rev-vdW-DF2 predicts that the (11-20) surface of Sc2TeSe (P-6m2) (9.7 Å film) (remark: doubtful: it includes the strain energy of another functional's geometry) has a surface energy per unit area of 0.9 J m⁻².
DFT-HSE06 predicts that the (100) surface plane of tetragonal Mg5Se4Te (I-4m2, no. 119) (8.6 Å thin film) has a surface energy per unit area of 0.4 J m⁻².
DFT-PBEsol predicts that the (11-20) surface plane of rhombohedral Zr3N4 (R-3m, no. 166) (8.5 Å thin film) has a surface energy per unit area of 2.2 J m⁻².
DFT-r2SCAN gives the (001) surface plane of monoclinic Pd6CuGa5 (P2/m, no. 10) (6.1 Å thin film) a surface energy per unit area of 1.1 J m⁻².
optB88-vdW gives the (010) surface plane of orthorhombic Pt5In (Cmmm, no. 65) (6.0 Å thin film) (remark: doubtful: it includes the strain energy of another functional's geometry) a surface energy per unit area of 2.1 J m⁻².
N12 gives the (10-11) surface plane of rhombohedral PdNi2Si4 (R-3m, no. 166) (12.6 Å thin film) (remark: doubtful: it includes the strain energy of another functional's geometry) a surface energy per unit area of 1.5 J m⁻².
PET-OMAD-S (machine-learned potential) gives the (10-10) surface of KRhTe2 (P-3m1) (10.6 Å film) a surface energy per unit area of 0.5 J m⁻².
DFT-PBEsol gives the (001) surface plane of orthorhombic Ti5TaRu6 (Immm, no. 71) (6.5 Å thin film) a surface energy per unit area of 2.8 J m⁻².
DFT (LDA) predicts that the (11-20) surface plane of rhombohedral CsClF6 (R-3, no. 148) (15.8 Å thin film) has a surface energy per unit area of 0.2 J m⁻².
LDA (VWN) predicts that the (001) surface plane of cubic GdP (Fm-3m, no. 225) (11.3 Å thin film) (remark: doubtful: it includes the strain energy of another functional's geometry) has a surface energy per unit area of 0.9 J m⁻².
DFT (LDA) predicts that the (110) surface plane of tetragonal TiCo3Al2 (P4/mmm, no. 123) (4.1 Å thin film) (remark: doubtful: it includes the strain energy of another functional's geometry) has a surface energy per unit area of 2.5 J m⁻².
DFT-PBEsol predicts that the (11-20) surface plane of hexagonal La2PdCuGe2 (P-6m2, no. 187) (8.6 Å thin film) has a surface energy per unit area of 1.3 J m⁻².
SOGGA gives the (001) surface plane of tetragonal PtCu4 (I4/m, no. 87) (3.7 Å thin film) a surface energy per unit area of 2.0 J m⁻².
DFT-HSE06 predicts that the (110) surface plane of monoclinic Pt5Cu (C2/m, no. 12) (8.0 Å thin film) (remark: doubtful: it includes the strain energy of another functional's geometry) has a surface energy per unit area of 2.0 J m⁻².
HSEsol gives the (110) surface of RuO2 (P42/mnm) (12.6 Å film) (remark: doubtful: it includes the strain energy of another functional's geometry) a surface energy per unit area of 1.8 J m⁻².
r²SCAN+D3(BJ) gives the (100) surface plane of tetragonal InBi (P4/nmm, no. 129) (12.2 Å thin film) (remark: doubtful: it includes the strain energy of another functional's geometry) a surface energy per unit area of 0.6 J m⁻².
DFT-r2SCAN predicts that the (100) surface plane of monoclinic PdAuAg (C2, no. 5) (9.2 Å thin film) has a surface energy per unit area of 1.1 J m⁻².
DFT-r2SCAN gives the (100) surface plane of double perovskite Sr2CuOsO6 (5.3 Å thin film) a surface energy per unit area of 0.7 J m⁻².
DFT-HSE06 predicts that the (110) surface plane of tetragonal ZrRhAu (I4mm, no. 107) (12.1 Å thin film) (remark: doubtful: it includes the strain energy of another functional's geometry) has a surface energy per unit area of 1.5 J m⁻².
DFT (LDA) gives the (11-20) surface of LaLuO3 (P3m1) (7.5 Å film) (remark: doubtful: it includes the strain energy of another functional's geometry) a surface energy per unit area of 1.3 J m⁻².
DFT-HSE06 predicts that the (010) surface plane of orthorhombic AuAl (Pnma, no. 62) (8.8 Å thin film) (remark: doubtful: it includes the strain energy of another functional's geometry) has a surface energy per unit area of 1.2 J m⁻².
HSE03 predicts that the (001) surface of InRhO3 (Pnma) (5.3 Å film) (remark: doubtful: it includes the strain energy of another functional's geometry) has a surface energy per unit area of 1.6 J m⁻².
PET-MAD-S 1.6 (machine-learned potential) predicts that the (11-20) surface of ScAgGa (P63/mmc) (4.4 Å film) has a surface energy per unit area of 1.3 J m⁻².
BEEF-vdW gives the (11-20) surface plane of rhombohedral Ru2PtAg (R3m, no. 160) (5.4 Å thin film) (remark: doubtful: it includes the strain energy of another functional's geometry) a surface energy per unit area of 2.0 J m⁻².